BaAu2Si2 (space group I4/mmm), element: Au / PBEsol, harmonic / softest optical mode frequency at q = 0 in GGA-PBEsol (negative if unstable): 62 cm⁻¹ / PBEsol maximum zone-center phonon frequency without the nonanalytic term: 265 cm⁻¹ / lowest cell-doubling zone-boundary phonon frequency from PBEsol (imaginary frequencies given as negative): 49 cm⁻¹ / PBEsol frequency of the most unstable phonon mode (negative, or 0 if no mode is unstable): 0 cm⁻¹ / ω$_{max}$ (PBEsol phonons): 277 cm⁻¹ / average phonon frequency (PBEsol): 146 cm⁻¹
hexagonal SrBeGe (space group P6$_3$/mmc, No. 194), element: Ge / PBEsol, harmonic / softest optical mode frequency at q = 0 in GGA-PBEsol (negative if unstable): 96 cm⁻¹ / PBEsol maximum zone-center phonon frequency without the nonanalytic term: 397 cm⁻¹ / lowest cell-doubling zone-boundary phonon frequency from PBEsol (imaginary frequencies given as negative): 55 cm⁻¹ / PBEsol frequency of the most unstable phonon mode (negative, or 0 if no mode is unstable): 0 cm⁻¹ / ω$_{max}$ (PBEsol phonons): 480 cm⁻¹ / average phonon frequency (PBEsol): 217 cm⁻¹
cubic LiRh$_2$Sb (space group Fm$\bar{3}$m, No. 225), element: Sb / PBEsol, harmonic / softest optical mode frequency at q = 0 in GGA-PBEsol (negative if unstable): 169 cm⁻¹ / PBEsol maximum zone-center phonon frequency without the nonanalytic term: 399 cm⁻¹ / lowest cell-doubling zone-boundary phonon frequency from PBEsol (imaginary frequencies given as negative): 95 cm⁻¹ / PBEsol frequency of the most unstable phonon mode (negative, or 0 if no mode is unstable): 0 cm⁻¹ / ω$_{max}$ (PBEsol phonons): 405 cm⁻¹ / average phonon frequency (PBEsol): 216 cm⁻¹
cubic BaTaO$_3$ (space group Pm$\bar{3}$m, No. 221), element: O / PBEsol, harmonic / softest optical mode frequency at q = 0 in GGA-PBEsol (negative if unstable): 118 cm⁻¹ / PBEsol maximum zone-center phonon frequency without the nonanalytic term: 566 cm⁻¹ / lowest cell-doubling zone-boundary phonon frequency from PBEsol (imaginary frequencies given as negative): 88 cm⁻¹ / PBEsol frequency of the most unstable phonon mode (negative, or 0 if no mode is unstable): 0 cm⁻¹ / ω$_{max}$ (PBEsol phonons): 731 cm⁻¹ / average phonon frequency (PBEsol): 305 cm⁻¹
monoclinic Si$_3$O$_4$NF (space group Cm, No. 8) / PBEsol, harmonic / softest optical mode frequency at q = 0 in GGA-PBEsol (negative if unstable): 98 cm⁻¹ / PBEsol maximum zone-center phonon frequency without the nonanalytic term: 1106 cm⁻¹ / lowest cell-doubling zone-boundary phonon frequency from PBEsol (imaginary frequencies given as negative): 48 cm⁻¹ / PBEsol frequency of the most unstable phonon mode (negative, or 0 if no mode is unstable): 0 cm⁻¹ / ω$_{max}$ (PBEsol phonons): 1178 cm⁻¹ / average phonon frequency (PBEsol): 537 cm⁻¹
tetragonal Ti$_2$TaGe$_2$ (space group P4/mbm, No. 127), element: Ge / PBEsol, harmonic / softest optical mode frequency at q = 0 in GGA-PBEsol (negative if unstable): 85 cm⁻¹ / PBEsol maximum zone-center phonon frequency without the nonanalytic term: 335 cm⁻¹ / lowest cell-doubling zone-boundary phonon frequency from PBEsol (imaginary frequencies given as negative): 76 cm⁻¹ / PBEsol frequency of the most unstable phonon mode (negative, or 0 if no mode is unstable): 0 cm⁻¹ / ω$_{max}$ (PBEsol phonons): 346 cm⁻¹ / average phonon frequency (PBEsol): 207 cm⁻¹
tetragonal NaSrN (space group P4/nmm, No. 129) / PBEsol, harmonic / softest optical mode frequency at q = 0 in GGA-PBEsol (negative if unstable): -14 cm⁻¹ / PBEsol maximum zone-center phonon frequency without the nonanalytic term: 361 cm⁻¹ / lowest cell-doubling zone-boundary phonon frequency from PBEsol (imaginary frequencies given as negative): -30 cm⁻¹ / PBEsol frequency of the most unstable phonon mode (negative, or 0 if no mode is unstable): -30 cm⁻¹ / ω$_{max}$ (PBEsol phonons): 410 cm⁻¹
RuOsB2 (space group P-6m2), element: Ru / PBEsol, harmonic / softest optical mode frequency at q = 0 in GGA-PBEsol (negative if unstable): 171 cm⁻¹ / PBEsol maximum zone-center phonon frequency without the nonanalytic term: 752 cm⁻¹ / lowest cell-doubling zone-boundary phonon frequency from PBEsol (imaginary frequencies given as negative): 96 cm⁻¹ / PBEsol frequency of the most unstable phonon mode (negative, or 0 if no mode is unstable): 0 cm⁻¹ / ω$_{max}$ (PBEsol phonons): 752 cm⁻¹ / average phonon frequency (PBEsol): 393 cm⁻¹
Na3SbS4 (space group I-43m), element: Na / PBEsol, harmonic / softest optical mode frequency at q = 0 in GGA-PBEsol (negative if unstable): 61 cm⁻¹ / PBEsol maximum zone-center phonon frequency without the nonanalytic term: 366 cm⁻¹ / lowest cell-doubling zone-boundary phonon frequency from PBEsol (imaginary frequencies given as negative): -39 cm⁻¹ / PBEsol frequency of the most unstable phonon mode (negative, or 0 if no mode is unstable): -39 cm⁻¹ / ω$_{max}$ (PBEsol phonons): 384 cm⁻¹
LiCaMg3Ge3 (space group Pmm2), element: Ca / PBEsol, harmonic / softest optical mode frequency at q = 0 in GGA-PBEsol (negative if unstable): 69 cm⁻¹ / PBEsol maximum zone-center phonon frequency without the nonanalytic term: 338 cm⁻¹ / lowest cell-doubling zone-boundary phonon frequency from PBEsol (imaginary frequencies given as negative): 49 cm⁻¹ / PBEsol frequency of the most unstable phonon mode (negative, or 0 if no mode is unstable): 0 cm⁻¹ / ω$_{max}$ (PBEsol phonons): 351 cm⁻¹ / average phonon frequency (PBEsol): 188 cm⁻¹
CuAu2Zn (space group Fm-3m), element: Zn / PBEsol, harmonic / softest optical mode frequency at q = 0 in GGA-PBEsol (negative if unstable): 94 cm⁻¹ / PBEsol maximum zone-center phonon frequency without the nonanalytic term: 167 cm⁻¹ / lowest cell-doubling zone-boundary phonon frequency from PBEsol (imaginary frequencies given as negative): 14 cm⁻¹ / PBEsol frequency of the most unstable phonon mode (negative, or 0 if no mode is unstable): -13 cm⁻¹ / ω$_{max}$ (PBEsol phonons): 188 cm⁻¹
cubic Ru$_2$CuSb (space group Fm$\bar{3}$m, No. 225), element: Sb / PBEsol, harmonic / softest optical mode frequency at q = 0 in GGA-PBEsol (negative if unstable): 139 cm⁻¹ / PBEsol maximum zone-center phonon frequency without the nonanalytic term: 222 cm⁻¹ / lowest cell-doubling zone-boundary phonon frequency from PBEsol (imaginary frequencies given as negative): 74 cm⁻¹ / PBEsol frequency of the most unstable phonon mode (negative, or 0 if no mode is unstable): 0 cm⁻¹ / ω$_{max}$ (PBEsol phonons): 246 cm⁻¹ / average phonon frequency (PBEsol): 160 cm⁻¹